Calculated properties

Sc₄Rh₂In₅ (space group P2/m, no. 10) by r²SCAN → modulus of rigidity 39.8 GPa, modulus of elasticity 102 GPa, Poisson's ratio ν 0.29, mass per unit volume 6.87 g/cm^3, B 78.7 GPa, elastic anisotropy index Aᵁ 0.36
MgNb₂Ru₃ (space group P4/mmm, no. 123) by r²SCAN → modulus of rigidity 97.4 GPa, modulus of elasticity 247 GPa, Poisson's ratio ν 0.27, mass per unit volume 9.08 g/cm^3, B 177 GPa, elastic anisotropy index Aᵁ 0.14
SrPd2Al8 (space group C2/m) by r²SCAN → modulus of rigidity 50.2 GPa, modulus of elasticity 127 GPa, Poisson's ratio ν 0.27, mass per unit volume 4.31 g/cm^3, B 91.6 GPa, elastic anisotropy index Aᵁ 0.62
GeAsSe (space group Pnna) by r²SCAN+rVV10 → modulus of rigidity 17.2 GPa, modulus of elasticity 42.8 GPa, Poisson's ratio ν 0.24, mass per unit volume 4.88 g/cm^3, B 22.3 GPa, elastic anisotropy index Aᵁ 2.9; vs lab value: density = 5.03 g/cm³ (X-ray density, X-ray diffraction)